First-principles data

At the r2SCAN+D3(BJ) level, YGaO3 (P4mm) (remark: doubtful) shows a hole mass (harmonic mean over directions) of 0.996 m_e.
According to PBEsol, Ga2Al2NSb3 (Cm) has an energy of formation of -0.11 eV per atom.